Simulation summary

cubic Y2O3 (Ia-3), Zr on Y's site next to Zr on Y's site, charge -1, spin 1/2, on the Y site with 6 O at a mean 2.28 Å and the Y site with 6 O at a mean 2.28 Å, about C1 symmetry, nucleus: Y with 6 O at 2.25 to 2.36 Å, 3.76 Å from the atom with the most spin by r2SCAN on HSE06 geometries (remark: hardly checked against measurements for such a metal; the isotropic part lacks core polarization) → isotropic ⁸⁹Y hyperfine coupling a -1.17 MHz, axial ⁸⁹Y hyperfine coupling b (A∥ = a + 2b) -1.51 MHz
HfZrO4 (Pc), Al on Hf's site next to Y on Hf's site, polar orthorhombic phase, Hf and Zr in alternate (001) planes, charge -1, spin 1/2, about C1 symmetry, nucleus: Y with 7 O at 2.14 to 2.56 Å, part of the defect, 2.56 Å from the atom with the most spin by HSE06 (remark: this charge is never the stable one; the isotropic part lacks core polarization) → isotropic ⁸⁹Y hyperfine coupling a -0.08 MHz, axial ⁸⁹Y hyperfine coupling b (A∥ = a + 2b) -0.94 MHz
zircon-type ZrSiO4, interstitial hydrogen atom next to an yttrium-on-zirconium substitution, charge -1, spin 1/2, about C1 symmetry, nucleus: Y with 8 O at 2.22 to 2.50 Å, part of the defect, 3.74 Å from the atom with the most spin by PBEsol on HSE06 geometries (remark: hardly checked against measurements for such a metal; this charge is never the stable one; the isotropic part lacks core polarization) → isotropic ⁸⁹Y hyperfine coupling a 0.09 MHz, axial ⁸⁹Y hyperfine coupling b (A∥ = a + 2b) -0.06 MHz